Task: estimate the HISS+SOC result for CaBiBS4 (C2/m).
Answer: electron effective mass 0.44 m₀

Q: What does HSE06 give for CdAl4Sb4Se (Cm)?
A: The electron effective mass is 0.15 m₀.